Calculated properties

## Al(SH)2⁻ + SH channel of dissociative attachment to Al(SH)3 in the gas phase
CCSD(T)//ωB97X-D3(BJ) results
remark: not checked against measurements
thermochemical threshold energy at 0 K: 1.94 eV

## reaction CH3C* → CH3* + C* on N-terminated ε-TaN(10-11)
harmonic transition-state theory on rev-vdW-DF2 results
remark: this method missed its lab check on barriers
log10 of the forward rate constant in s⁻¹ (200 °C): -5.1
log10 of the forward rate constant in s⁻¹ (300 °C): -2.0
log10 of the forward rate constant in s⁻¹ (400 °C): 0.3
log10 of the backward rate constant in s⁻¹ (300 °C, per site at unit coverages): 2.8

## amorphous In-Ga-Zn oxide (In:Ga:Zn = 2:3:1), Ga atom (with a share of the trapped electrons; neighbours O at 1.87, 1.88 and 1.99 Å; nearest metal Ga at 2.65 Å; 2.61 Å from the defect) at an O vacancy holding one H (charge -1; as H on metal; the missing O was bonded to 1 In and 2 Ga; nearest metals Ga at 2.0 Å, In at 2.1 Å, Ga at 2.2 Å, Ga at 2.6 Å and Ga at 3.4 Å)
HSE06 on r2SCAN geometries results
remark: such values missed their lab check; a learned potential made the glass; it may ionize in a larger cell; metals trap two of the electrons, and in HSE06 such forms are almost never as stable as charge +1
quadrupole coupling C_Q of ⁷¹Ga: 23.0 MHz
field-gradient asymmetry η: 0.78

## CH2 at an sulfur site in freestanding monolayer 2H-WS2
hybrid DFT (HSE06) results
most stable charge with Fermi level in mid gap: 0.00 e
only stable charge: 0.00 e

## the reaction Ni(CH3NC(CH2)NCH3)* → Ni* + CH3NC(CH2)NCH3* on Si-terminated NiSi2(111)
rev-vdW-DF2 results
remark: this method missed its lab check
activation barrier from the adsorbed reactant: 0.87 eV

## gaseous AlClBr⁺, singlet, cation of: bromochloroaluminium
ωB97X-D3(BJ) results
Al-Cl distance: 1.996 Å
Al-Br distance: 2.136 Å
Br-Al-Cl angle: 180 degrees

## HfO2 in the tetragonal P42/nmc phase with 6.25% titanium substitution on the cation sublattice, σ = 0, single SQS configuration, Hf30Ti2O64
r2SCAN+rVV10 results
remark: the tetragonal cell is distorted, and is tetragonal only on average
density: 10.181 g/cm³

## Cl on O's site in amorphous In-Zn oxide (In:Zn = 1:5), at an O site originally bonded to Zn at 1.94 Å, Zn at 1.94 Å, Zn at 2.03 Å, Zn at 2.14 Å, Fermi level at the conduction band minimum, against ½Cl2 and ½O2
DFT (r2SCAN) results
remark: a learned potential made the glass; not checked against measurements; one site in one model
formation energy (charge +1): 0.52 eV

## corundum (Al2O3), Be incorporated on the Al sublattice, charge +1, C1 but nearly C3 symmetry, local vibrational mode: the highest of 2
HSE06 at r2SCAN's lattice results
remark: its lab check passed, but had no case like this; may lie within the host's longitudinal optical band
harmonic wavenumber: 940 cm-1

## wurtzite ZnO containing 16.7 at.% beryllium relative to total cations, σ = 0, single SQS configuration, Zn40Be8O48
hybrid DFT (HSE06) results
remark: this method missed its lab check
computed band gap (counting any defect levels): 3.07 eV

## 0.25 ML O(hcp)/Ru(0001)-(2×2), surface O atom (bonded to Ru, and to C of the adsorbate; 1.0 Å above the adsorbate-free surface's top heavy atom) beside reacted hexafluorobutadiene (split into F (on Ru) and C4F5 (on O and Ru)), coverage 0.99 × 10¹⁴ cm⁻²
PBEsol ΔSCF on r2SCAN+rVV10 geometries results
remark: its lab check passed, but had no case like this; other products may be lower
core-level O 1s binding energy (from the Fermi level, calibrated to one measured line): 531.89 eV

## (110) surface of molybdenum with a 2×1 superstructure of oxygen in threefold hollows at half-monolayer coverage, C atom (bonded to O and Ru, and to 3 Mo of the surface) of intact adsorbed RuCpEt(CO)2, coverage 0.89 × 10¹⁴ cm⁻²
RPBE ΔSCF on r2SCAN+rVV10 geometries results
remark: not checked against measurements
core-level C 1s binding-energy shift (relative to C bonded to O and Ru in gaseous RuCpEt(CO)2, after adding the adsorbate-free surface's work function): -2.31 eV

## Pt2LuSi2 [I4/mmm]
DFT (r2SCAN) results
remark: not checked against measurements; the lattice has imaginary phonons at 295 K in one or more functionals
share of the Fermi surface area (open sheets): 74 %
share of the Fermi surface area (closed hole pockets): 25 %

## amorphous InGaZnO_x (In/Ga/Zn molar ratio 1/2/1), O atom (bonded to 1 In, 1 Ga and 1 Zn; 3.49 Å from the defect) at interstitial H (charge -1; as a hydroxyl; nearest metals Ga at 2.5 Å, Ga at 2.6 Å, Zn at 2.6 Å, In at 2.8 Å and Ga at 2.8 Å)
DFT (r2SCAN) results
remark: not checked against measurements; a learned potential made the glass; it may ionize in a larger cell; metals trap two of the electrons, and in HSE06 such forms are almost never as stable as charge +1; without the cell's charged background, about 0.2 eV higher per unit of positive charge; with the core hole its sign may differ
initial-state O 1s binding-energy shift (relative to its element's mean in the defect-free film): -0.26 eV
initial-state O 1s binding-energy shift (relative to the same atom without the defect): -0.11 eV

## the first transition state in the aqueous oxidation of the Ge-Si bond of Ge(SiH3)(OH)2-SiH3 (a cluster model of SiGe) by HO2⁻, 6 further explicit waters, etchant at 1 mol/L, multistep oxidation; at this point: Si-O forms
B3LYP-D4/C-PCM results
Ge-Si distance (bond to the leaving group): 2.404 Å
magnitude of the imaginary frequency: 34 cm-1

## reaction Ti(N(CH3)2)(NH2)(Cp)* → Ti(N(CH3)2)Cp(NH)* + H* on N/Ti-terminated TiN(100)
optB88-vdW//rev-vdW-DF2 results
remark: this method puts whole depositions too far uphill
reaction energy (each species adsorbed separately): 0.24 eV